DFT results

## C (carbon) (space group Fd-3m, #227), substitutional antimony atom, net charge +1 e
PBEsol (partly with r²SCAN force constants) + T-matrix results
remark: not checked against measurements; from a small supercell, whose images affect the defect strongly
phonon-scattering resonance frequency f_res: 6.4 THz

## amorphous In-Ga-Zn-O (In:Ga:Zn = 4:1:1), O atom (bonded to 2 In and 1 Ga; 3.97 Å from the defect) at interstitial H (charge -1; as a hydroxyl; nearest metals Zn at 2.5 Å, In at 2.8 Å, In at 2.8 Å, Ga at 3.0 Å and Ga at 3.1 Å)
r²SCAN results
remark: such values missed their lab check; a learned potential made the glass; it may ionize in a larger cell; metals trap two of the electrons, and in HSE06 such forms are almost never as stable as charge +1
¹⁷O quadrupole coupling C_Q (eQV_zz/h): 5.61 MHz
EFG asymmetry parameter η: 0.14

## reduced-density amorphous InGaZnO4 (ρ = 5.24 g cm⁻³), O atom (bonded to 2 In, 1 Ga and 1 Zn at 1.90 to 2.12 Å), quenched structure 1, no defects
r²SCAN results
remark: such values missed their lab check; a learned potential made the glass
¹⁷O quadrupole coupling C_Q (eQV_zz/h): -2.89 MHz
EFG asymmetry parameter η: 0.64

## polar orthorhombic (Pca21) HfO2 with La on 3.12% of the cation sites and Ta on 3.12% of the cation sites, zero stress, single Hf30LaTaO64 SQS, lowest-energy unconstrained switching path found, 32 f.u. reversed
HSE06 on r²SCAN+rVV10 geometries results
remark: not checked against measurements
ferroelectric switching energy barrier: 68.2 meV per formula unit

## the reaction Ta(CH3)3Cl2* + Al(CH3)2* → Ta(CH3)3Cl* + Al(CH3)2Cl* on Al-terminated Al3Ta(110)
harmonic transition-state theory on r²SCAN+rVV10//rev-vdW-DF2 results
remark: the same calculation in rev-vdW-DF2 missed its lab check on barriers; an adsorbed state has a lower form, perhaps behind a barrier; only an estimate, as no saddle converged
common logarithm of the rate constant of the forward reaction in s⁻¹ per site, at 200 °C and unit coverages: 9.3
common logarithm of the rate constant of the forward reaction in s⁻¹ per site, at 300 °C and unit coverages: 9.9
common logarithm of the rate constant of the forward reaction in s⁻¹ per site, at 400 °C and unit coverages: 10.3

## dissociation of adsorbed CCN into C2* and N* on Si-terminated Mo3Si(110)
harmonic transition-state theory on r²SCAN+rVV10//rev-vdW-DF2 results
remark: the same calculation in rev-vdW-DF2 missed its lab check on barriers
log10 k_f(200 °C) in s⁻¹: 1.5
log10 k_f(300 °C) in s⁻¹: 3.4
log10 k_f(400 °C) in s⁻¹: 4.8
log10(k_rev/s⁻¹) at 300 °C, per site at unit coverages: 3.0

## antipolar orthorhombic (Pbca) Hf0.5Zr0.5O2 with In on 3.12% of the cation sites and Ta on 3.12% of the cation sites, stress-free, one quasi-random Hf15Zr15InTaO64 cell
GGA-PBEsol results
remark: not checked against measurements
pseudocubic short-axis length: 5.005 Å
intermediate pseudo-cubic cell parameter: 5.059 Å
maximum pseudocubic lattice parameter: 5.231 Å

## initial intermediate in aqueous-phase Si–Ge bond breaking by HF2⁻ in the SiHF2–GeH3 cluster model of SiGe, 3 further explicit waters, etchant at 1 mol/L, associative path; at this point: adduct
ωB97M-V/SMD//B3LYP-D4 results
WBI(Si–Ge_leaving): 0.91
IAO charge on the central Si atom: 1.38 e
IAO charge on the leaving Ge: 0.12 e